Simulation summary

a mean-field microkinetic model on r²SCAN+rVV10//rev-vdW-DF2 (worse than guessing on published processes) run on RuAl-on-RuAl(100) thermal ALD (Al-terminated starting surface, RuH2(PF3)4 pulse, then AlCl3 pulse, then H2 pulse), doses: 10 Pa for 2 s then 100 Pa for 10 s then 100 Pa for 10 s, with 5 s purges (remark: this model missed its lab check; growth from the precursor alone may be false; no growth of RuAl, with solid RuP2 favoured; that may be false, as this functional puts deposition too far uphill; the precursor alone deposits more if its residues can form a compound; not yet steady) finished: net Al growth per cycle (400 °C) = 0.021 atoms/nm², net Ru growth per cycle (400 °C) = 0.0070 atoms/nm²
a mean-field microkinetic model on rev-vdW-DF2 (worse than guessing on published processes) run on thermal ALD of Al3Ti on Al-terminated Al3Ti(110) from Ti(N(CH3)2)2Cl2, then AlCl3, then H2, doses: 10 Pa for 2 s then 100 Pa for 10 s then 100 Pa for 10 s, with 5 s purges (remark: this model missed its lab check; growth from the precursor alone may be false; the model has no sink for the precursor's carbon, so any that stays limits growth; saturation is unsure, as dense layers rebuild the surface; etching, with solid TiC favoured; that may be false, as this functional puts deposition too far uphill) finished: net Al growth per cycle (300 °C) = -0.97 atoms/nm², net Ti growth per cycle (300 °C) = -0.33 atoms/nm²
a mean-field microkinetic model on optB88-vdW//rev-vdW-DF2 (worse than guessing on published processes) run on thermal ALD of NiAl on Al/Ni-terminated NiAl(110) from Ni(PF3)4, then AlH(CH3)2, doses: 10 Pa for 2 s then 100 Pa for 10 s, with 5 s purges (remark: this model missed its lab check; saturation is unsure, as dense layers rebuild the surface; the cycles deposit an excess of the co-reactant's metal, with solid C favoured; the co-reactant alone keeps depositing its own metal) finished: net Al growth per cycle (300 °C) = 9.0 atoms/nm², net Ni growth per cycle (300 °C) = 0.00 atoms/nm², net Al growth per cycle (400 °C) = 500 atoms/nm², net Ni growth per cycle (400 °C) = 0.00 atoms/nm²
a mean-field microkinetic model on rev-vdW-DF2 (worse than guessing on published processes) run on Al3Ta-on-Al3Ta(110) thermal ALD (Al-terminated starting surface, TaF5 pulse, then Al(CH3)2Cl pulse, then H2 pulse), doses: 10 Pa for 2 s then 100 Pa for 10 s then 100 Pa for 10 s, with 5 s purges (remark: this model missed its lab check; saturation is unsure, as dense layers rebuild the surface; self-limited growth, off the film's composition, with solid C favoured; the amount may depend on the film's assumed reach) finished: net Al growth per cycle (300 °C) = 0.66 atoms/nm², net Ta growth per cycle (300 °C) = 2.0 atoms/nm²
a mean-field microkinetic model on RPBE//rev-vdW-DF2 (worse than guessing on published processes) run on IrAl-on-IrAl(110) thermal ALD (Al/Ir-terminated starting surface, Ir(CH2CHCH2)(CO)3 pulse then AlH(CH3)2 pulse), doses: 10 Pa for 2 s then 100 Pa for 10 s, with 5 s purges (remark: this model missed its lab check; growth from the precursor alone may be false; the model has no sink for the precursor's carbon, so any that stays limits growth; the cycles deposit an excess of the co-reactant's metal, with solid C favoured; the co-reactant alone keeps depositing its own metal) finished: net Al growth per cycle (400 °C) = 1.2 atoms/nm², net Ir growth per cycle (400 °C) = 0.00 atoms/nm²
a mean-field microkinetic model on optB88-vdW//rev-vdW-DF2 (worse than guessing on published processes) run on Al3Sc deposition by thermal ALD with successive Sc(C5H7O2)3, AlCl3 and H2 exposures on Al3Sc(111) (mixed Al/Sc termination), doses: 10 Pa for 2 s then 100 Pa for 10 s then 100 Pa for 10 s, with 5 s purges, acac: acetylacetonate (remark: this model missed its lab check; the model has no sink for the precursor's carbon, so any that stays limits growth; saturation is unsure, as dense layers rebuild the surface; no growth of Al3Sc, with solid Sc2O3 favoured; that may be false, as this functional puts deposition too far uphill) finished: net Al growth per cycle (100 °C) = 0.00 atoms/nm², net Sc growth per cycle (100 °C) = 0.00 atoms/nm²
a mean-field microkinetic model on rev-vdW-DF2 (worse than guessing on published processes) run on CoAl film grown by thermal ALD from successive Co(CO)3(NO), Al(CH3)3 and H2 exposures, in that order, on Al/Co-terminated CoAl(110), doses: 10 Pa for 2 s then 100 Pa for 10 s then 100 Pa for 10 s, with 5 s purges (remark: this model missed its lab check; growth from the precursor alone may be false; the model has no sink for the precursor's carbon, so any that stays limits growth; saturation is unsure, as dense layers rebuild the surface; self-limited growth, off the film's composition, with solid AlN favoured; not yet steady) finished: net Al growth per cycle (200 °C) = 0.025 atoms/nm², net Co growth per cycle (200 °C) = 0.30 atoms/nm²
a mean-field microkinetic model on optB88-vdW//rev-vdW-DF2 (worse than guessing on published processes) run on TiAl thermal ALD (Ti(N(CH3)2)4/purge/AlCl3/purge/H2/purge) on γ-TiAl(110) with Al termination, doses: 10 Pa for 2 s then 100 Pa for 10 s then 100 Pa for 10 s, with 5 s purges (remark: this model missed its lab check; the model has no sink for the precursor's carbon, so any that stays limits growth; saturation is unsure, as dense layers rebuild the surface; etching, with solid C favoured; that may be false, as this functional puts deposition too far uphill; the amount may depend on the film's assumed reach) finished: net Al growth per cycle (400 °C) = -7.5 atoms/nm², net Ti growth per cycle (400 °C) = -7.5 atoms/nm²
a mean-field microkinetic model on optB88-vdW//rev-vdW-DF2 (worse than guessing on published processes) run on thermal ALD of CuAl2 on Al-terminated θ-CuAl2(001) from [Cu(Me-amd)]2, then Al(CH3)2Cl, then H2, doses: 10 Pa for 2 s then 100 Pa for 10 s then 100 Pa for 10 s, with 5 s purges, Me-amd: N,N'-dimethylacetamidinate (remark: this model missed its lab check; growth from the precursor alone may be false; the precursor already loosens a ligand as it lands; the model has no sink for the precursor's carbon, so any that stays limits growth; saturation is unsure, as dense layers rebuild the surface; no growth of CuAl2, with solid AlN favoured; that may be false, as this functional puts deposition too far uphill) finished: net Al growth per cycle (400 °C) = 0.043 atoms/nm², net Cu growth per cycle (400 °C) = 0.042 atoms/nm²
a mean-field microkinetic model on rev-vdW-DF2 (worse than guessing on published processes) run on thermal ALD of RhAl on Al/Rh-terminated RhAl(110) from Rh(Me-amd)(CO)2, then AlI3, then H2, doses: 10 Pa for 2 s then 100 Pa for 10 s then 100 Pa for 10 s, with 5 s purges, Me-amd: N,N'-dimethylacetamidinate (remark: this model missed its lab check; growth from the precursor alone may be false; the precursor already loosens a ligand as it lands; the model has no sink for the precursor's carbon, so any that stays limits growth; by-products leave only because the model's crowding weakens their binding; unlimited, CVD-like growth from an endless supply of gas, off the film's composition, with solid C favoured) finished: net Al growth per cycle (400 °C) = 13000 atoms/nm², net Rh growth per cycle (400 °C) = 48000 atoms/nm²